Task: estimate the HSE06-D3(BJ)//r2SCAN+rVV10 result for the reaction H2Se(g) → SeH* + H* (dissociative adsorption; SeH goes to the Ge adatom and H to the Ge rest atom) at an adatom and the nearest rest atom (bare Ge and bare Ge) on bare Ge(111)-(2×2) surface with adatoms (1.66 nm² slab cell) (remark: r2SCAN+rVV10 missed its lab check on barriers).
Answer: activation barrier relative to the adsorbed state 0.11 eV, energy of the transition state above the separated reactants -0.35 eV, backward reaction barrier 1.12 eV and overall barrier height, largest energy difference between any state and a later, higher one 0.11 eV

Q: What does HSE06-D3(BJ)//r2SCAN+rVV10 give for the reaction Ga-N-H* + AlCl3 → Ga-N-AlCl2* + HCl (next cycle's ligand exchange; following N-H* + GaMe3 → N-GaMe2* + CH4 and then N-GaMe2* + NH3 → N-GaMe(NH2)* + CH4 and then N-GaMe(NH2)* + NH3 → N-Ga(NH2)2* + CH4; the grafted Ga is bonded to one N and one NH2 of the surface) on β-Si₃N₄(0001) terminated with 6.0 NH₂ and 6.0 NH groups per nm² (periodic cell with a 1.50 nm² cross section) (remark: r2SCAN+rVV10 missed its lab check on barriers; a higher saddle may lie on the way; other bonds change too)?
A: The energy barrier relative to the adsorbed reactants is 0.68 eV, the ΔETS (vs. separated reactants) is -2.29 eV, the transition-state energy relative to the adsorbed products is 0.41 eV and the effective barrier with desorption included (largest climb from any state to a later one along the reaction path) is 2.17 eV.

Q: What does r2SCAN+rVV10 give for the reaction SiH2Cl2(g) → SiHCl2* + H* (dissociative adsorption) at two top atoms that face each other across a trough (bare Si and bare Si) on Si(110) surface with its remaining dangling bonds terminated by H (1.25 nm² slab cell) (remark: this method missed its lab check on barriers; a barrierless path may exist)?
A: The activation barrier relative to the adsorbed state is 0.06 eV, the energy of the transition state above the separated reactants is -0.22 eV, the backward reaction barrier is 2.11 eV and the overall barrier height, largest energy difference between any state and a later, higher one is 0.06 eV.

Task: estimate the RPBE//r2SCAN+rVV10 result for the etch step (*O)3Si(OCH3) + HCl(g) → (*O)2SiCl(OCH3) + *OH (HCl breaking the Si-O back bond) on (101) α-cristobalite SiO₂ bearing 4.9 OCH₃ groups per nm² (periodic slab with a lateral area of 1.63 nm²) (remark: r2SCAN+rVV10 missed its lab check on barriers).
Answer: activation barrier relative to the adsorbed reactants 1.92 eV, ΔETS vs. isolated reactants 1.92 eV, ΔE‡_rev -0.10 eV and ΔE‡_overall (maximum of Ej − Ei with state j after state i) 2.02 eV

Task: estimate the RPBE//r2SCAN+rVV10 result for the etch step *WO2Cl + *Cl → WO2Cl2(g) (the W is an adatom, and takes Cl from the terrace) on Cl-covered W(110) (0.9 Cl atoms per nm² on the terrace) (lateral cell area of 1.13 nm²) (remark: not checked against measurements; a higher saddle may lie on the way).
Answer: E_act 1.09 eV

Task: estimate the r2SCAN+rVV10 result for the reaction NH3 → NH2* + H* (dissociative adsorption) on bare Cu(100) (1.01 nm² cell) (remark: this method missed its lab check on barriers).
Answer: activation barrier relative to the adsorbed state 1.40 eV, energy of the transition state above the separated reactants 0.51 eV and backward reaction barrier 1.16 eV

Q: What does rev-vdW-DF2//r2SCAN+rVV10 give for the reaction Si2H6(g) → SiH3* + SiH3* (dissociative adsorption) at two atoms of one trimer (bare As and bare As) on clean GaAs(111)B-2×2 (1.66 nm² cell) (remark: r2SCAN+rVV10 missed its lab check on barriers)?
A: The activation barrier relative to the adsorbed state is 1.80 eV, the energy of the transition state above the separated reactants is 1.45 eV, the backward reaction barrier is 1.76 eV and the overall barrier height, largest energy difference between any state and a later, higher one is 1.80 eV.

Q: What does RPBE//r2SCAN+rVV10 give for the ligand transfer O* + TaF5 → O-TaF4* + F*, which hands F to a top In atom (originally bonded to 5 O) on bare bixbyite In2O3(111) (1.78 nm² cell) (remark: not checked against measurements; a higher saddle may lie on the way; the barrier may be largely the molecule's release from another site; the ligand ends on another atom)?
A: The activation barrier relative to the adsorbed state is 0.63 eV, the ΔETS (relative to the separated reactants) is -0.51 eV, the backward reaction barrier is -0.16 eV and the maximum energy climb along the reaction path, from any state to a later one is 0.78 eV.

Task: estimate the RPBE//r2SCAN+rVV10 result for the etch step (*GeH)(*Si)2Si(OH) + HF(g) + HF(g) → (*GeH)(*Si)2SiF + HF(g) + H2O(g) (HF replacing OH, with a second HF as the proton's relay) on Si0.5Ge0.5(100), with OH on each dimer's Si and H on its Ge, on alternate sides of the row (at the Si that starts bonded to O at 1.66, Si at 2.35, Si at 2.36 and Ge at 2.47 Å, whose 1.66 Å bond breaks, 1.22 nm² cell) (remark: r2SCAN+rVV10 missed its lab check on barriers; one random arrangement of the alloy).
Answer: activation barrier relative to the adsorbed reactants 1.04 eV, ΔETS vs. isolated reactants 0.36 eV, transition-state energy relative to the adsorbed products 0.97 eV and effective barrier (largest energy rise from an earlier to a later state along the pathway, including desorption) 1.04 eV

Task: estimate the r2SCAN+rVV10 result for the reaction Si-H + NH3 → Si-NH2 + H2 of one molecule with one Si-H bond in a-Si:H with 10 at.% H (H₁₂Si₁₀₈ model) (one 1.5 Å Si–H bond picked for a low transition state, attacked Si bonded to H at 1.50 Å and Si at 2.35, 2.36 and 2.38 Å, leaving H bonded to 1 Si) (remark: barely checked against measurements; a learned potential made the glass; other bonds change too; probably about 0.2 eV too low, to judge by coupled cluster on molecules; the highest of 2 saddles; includes the molecule's move from another atom, where it may react more easily).
Answer: ΔE‡ relative to the molecule's lowest minimum beside the bond 1.96 eV

Q: What does PBE0-D3(BJ) on r2SCAN+rVV10 geometries give for the reaction Si-O + H2O → Si-OH + H-O of one molecule with one Si-O bond in amorphous TiSi2O6 (at one 1.61 Å bond picked as typical, with the attacked Si bonded to 4 O, and the leaving O to 2 Si at an angle of 134° to the bond) (remark: barely checked against measurements; a learned potential made the glass; other bonds change too; probably about 0.2 eV too low, to judge by coupled cluster on molecules; the search is unsure in glasses with a metal; includes the molecule's move from another atom, where it may react more easily; the attacked bond doesn't fully break)?
A: The ΔE‡ relative to the molecule's lowest minimum beside the bond is 2.16 eV.

Task: estimate the r2SCAN+rVV10 result for the reaction As(CH3)3(g) → As(CH3)2* + CH3* (dissociative adsorption; As(CH3)2 goes to the Sb atom and CH3 to the Ga atom) at two bonded surface atoms (bare Ga and bare Sb) on clean GaSb (110) facet (1.58 nm² slab cell) (remark: this method missed its lab check on barriers; a lower path may exist; one fragment hasn't reached its own site).
Answer: activation barrier relative to the adsorbed state 2.34 eV and energy of the transition state above the separated reactants 1.22 eV

Q: What does RPBE//r2SCAN+rVV10 give for the reaction AlMe2* → AlMe* + Me* (further dissociation; following AlMe3 → AlMe2* + Me*; the grafted Al is bonded to two Al of the surface) on adsorbate-free Al(111) (1.10 nm² slab cell) (remark: not checked against measurements)?
A: The E_act is 0.37 eV and the backward reaction barrier is 0.16 eV.

Q: What does RPBE//r2SCAN+rVV10 give for the reaction OH* + MeOH → OMe* + H2O (surface group's replacement) on hydroxylated anatase TiO₂(001) with 4.7 terminal OH/nm² (1.28 nm² slab cell) (remark: not checked against measurements)?
A: The activation barrier relative to the adsorbed state is 0.99 eV, the energy of the transition state above the separated reactants is 0.64 eV, the barrier for the back reaction of the adsorbed products is 0.23 eV and the overall reaction barrier, maximum energy rise from any state to a subsequent state, including product desorption is 0.99 eV.

Task: estimate the r2SCAN on r2SCAN+rVV10 geometries result for the reaction Ge-Se + HF → Ge-F + H-Se of one molecule with one Ge-Se bond in amorphous-phase GeSe₂ (3-bond average, typical sites) (remark: barely checked against measurements; a learned potential made the glass; probably about 0.2 eV too low, to judge by coupled cluster on molecules; a higher saddle may lie on the way).
Answer: ΔE‡ relative to the molecule's lowest minimum beside the bond 1.33 eV

Q: What does RPBE//r2SCAN+rVV10 give for the etch step (*C)3CH + HF(g) → (*C)2CHF + *CH (HF breaking the C-C back bond) on H-passivated diamond(111), one H on each top C atom (periodic slab with a lateral area of 0.88 nm²) (remark: r2SCAN+rVV10 missed its lab check on barriers)?
A: The activation barrier relative to the adsorbed reactants is 5.72 eV, the ΔETS vs. isolated reactants is 5.75 eV and the ΔE‡_rev is 0.19 eV.

Task: estimate the rev-vdW-DF2//r2SCAN+rVV10 result for the reaction C(CH3)3* → H* + CH2C(CH3)2(g) (β-hydride elimination; the group's β H atom goes to a surface P atom that is bonded to its site) at the two atoms of one dimer (In-C(CH3)3 and bare P) on otherwise clean mixed-dimer InP(001)-(2×4) surface (2.77 nm² slab cell) (remark: not checked against measurements).
Answer: E_act 1.17 eV and barrier for the back reaction of the adsorbed products 1.21 eV

Q: What does PBE0-D3(BJ) on r2SCAN+rVV10 geometries give for the reaction Si-O + CH3OH → Si-OCH3 + H-O of one molecule with one Si-O bond in amorphous-phase HfSiO₄ (single reaction site chosen for low E_product, 1.59 Å bond, first shell of attacked Si: 4 O, of leaving O: 1 Si and 1 Hf, θ(Si–O–Hf) = 103°) (remark: barely checked against measurements; a learned potential made the glass; other bonds change too; probably about 0.2 eV too low, to judge by coupled cluster on molecules; the search is unsure in glasses with a metal; includes the molecule's move from another atom, where it may react more easily; leaves out any barrier to the bond's final parting)?
A: The ΔE‡ relative to the molecule's lowest minimum beside the bond is 0.59 eV.

Task: estimate the RPBE//r2SCAN+rVV10 result for the reaction O-H* + (O)2InMe* → (O)3In* + CH4 (later ligand exchange; following O-H* + InMe3 → O-InMe2* + CH4 and then O-H* + O-InMe2* → (O)2InMe* + CH4; the grafted In is bonded to two O and one OH of the surface) on hydroxylated α-Al2O3(0001), with 15.3 bridging OH per nm² (1.37 nm² cell) (remark: r2SCAN+rVV10 missed its lab check on barriers).
Answer: activation barrier from the start of the path 2.21 eV and transition-state energy relative to the adsorbed products 0.90 eV

Q: What does RPBE//r2SCAN+rVV10 give for the reaction AlCl3 → AlCl2* + Cl* (dissociative adsorption) on clean (100) surface of TiN (1.16 nm² slab cell) (remark: r2SCAN+rVV10 missed its lab check on barriers; its electronic state is in doubt)?
A: The activation barrier relative to the adsorbed state is 1.27 eV.

Q: What does r2SCAN+rVV10 give for the etch step *PH2 + *PH → *P + PH3(g) (PH3 forming from PH2 and a neighbouring PH; once the site has reacted with 3 HCl) on bare GaP(110) (1.25 nm² cell) (remark: not checked against measurements; the initial surface may have a lower form)?
A: The forward barrier height ΔE‡ is 1.86 eV.

Task: estimate the ωB97M-V//r2SCAN+rVV10 result for the reaction SiH3* + H* → SiH2* + H2(g) (elimination from an adsorbed fragment; the group's H leaves with the other site's H) at an atom of a step's edge and a top atom bonded to it (C-SiH3 and Si-H) on H-covered 4H-SiC(0001) with bilayer steps, apart from the reacting sites (2.62 nm² slab cell) (remark: not checked against measurements).
Answer: activation energy from the start of the reaction path 3.45 eV and barrier for the back reaction of the adsorbed products 1.43 eV

Task: estimate the ωB97M-V//r2SCAN+rVV10 result for the reaction O-AlCl2* + H2O → O-AlCl(OH)* + HCl (co-reactant's ligand exchange; following O-H* + AlCl3 → O-AlCl2* + HCl; the grafted Al is bonded to one O and one OH of the surface) on hydroxyl-terminated hexagonal La₂O₃(0001) with a surface OH density of 10.0 nm⁻² (1.20 nm² slab cell) (remark: r2SCAN+rVV10 missed its lab check on barriers; other bonds change too; the barrier may be largely the molecule's release from another site; the products lie above the transition state; the saddle covers only part of the step; the saddle may be that of another motion).
Answer: activation barrier relative to the adsorbed state 0.90 eV, energy of the transition state above the separated reactants 0.08 eV and overall reaction barrier, maximum energy rise from any state to a subsequent state, including product desorption 1.86 eV

Q: What does r2SCAN+rVV10 give for the reaction CCTBA → CO* + C11H10Co2O5* (dissociative adsorption) on clean monoclinic HfO₂(1̄11) (1.31 nm² slab cell) (remark: this method missed its lab check on barriers; a higher saddle may lie on the way; a lower path may exist; a more strongly bound state lies off this path)?
A: The activation barrier relative to the adsorbed state is 2.35 eV and the overall barrier height, largest energy difference between any state and a later, higher one is 2.35 eV.

Task: estimate the r2SCAN+rVV10 result for the reaction O-H* + InCl3 → O-InCl2* + HCl (first ligand exchange) on non-crystalline InGaZnO₄ bearing 6.9 surface OH groups per nm² (periodic cell with a 1.16 nm² cross section) (remark: this method missed its lab check on barriers; a lower path may exist; a more strongly bound state lies off this path; one patch of a glass that a learned potential made; the gas binds more strongly elsewhere, from where a barrier would be higher).
Answer: energy barrier relative to the adsorbed reactants 1.44 eV and effective barrier with desorption included (largest climb from any state to a later one along the reaction path) 1.82 eV

Q: What does rev-vdW-DF2//r2SCAN+rVV10 give for the reaction NH3(g) + C2H5* → NH2* + C2H6(g) (exchange with a surface group; the molecule's H atom bonds to the surface group's C atom, and the rest of the molecule stays on the surface) at a surface In atom on otherwise H-covered InN(0001) (H on three top atoms in four, a neighbouring In bears H, 1.30 nm² cell) (remark: not checked against measurements)?
A: The activation barrier relative to the adsorbed state is 1.38 eV, the energy of the transition state above the separated reactants is -0.01 eV and the barrier for the back reaction of the adsorbed products is 0.51 eV.

Task: estimate the r2SCAN+rVV10 result for the reaction F* + SiMe3* → SiMe3F (ligand's removal by a reducing agent's fragment; following SiMe3F → SiMe3* + F*; the grafted Si is bonded to three Co of the surface) on adsorbate-free Co(0001) (0.84 nm² slab cell) (remark: not checked against measurements; a lower path may exist).
Answer: E_act 0.99 eV

Task: estimate the PBE0-D3(BJ) on r2SCAN+rVV10 geometries result for the reaction Si-N + CH3OH → Si-OCH3 + H-N of one molecule with one Si-N bond in amorphous-phase Si₂N₂O (for one 1.74 Å Si–N linkage singled out for a low-lying reaction product, its attacked Si joined to 1 O and 3 N and its outgoing N bridging 3 Si at 115° and 121° to the linkage) (remark: barely checked against measurements; a learned potential made the glass; other bonds change too; probably about 0.2 eV too low, to judge by coupled cluster on molecules; includes the molecule's move from another atom, where it may react more easily; the attacked bond doesn't fully break).
Answer: ΔE‡ relative to the molecule's lowest minimum beside the bond 1.70 eV

Q: What does rev-vdW-DF2//r2SCAN+rVV10 give for the ligand transfer F* + SiH2Cl2 → Cl* + SiH2FCl, which hands Cl to a top Li atom (originally bonded to 5 F) on (100) LiF (lateral cell area of 1.18 nm²) (remark: r2SCAN+rVV10 missed its lab check on barriers; a higher saddle may lie on the way; a lower path may exist; the saddle may be that of another motion)?
A: The activation barrier relative to the adsorbed state is 1.05 eV, the ΔETS (relative to the separated reactants) is 0.80 eV, the ETS − E_products(ads) is 1.17 eV and the overall activation energy with desorption included, taken as the largest climb from any state to a later one is 1.05 eV.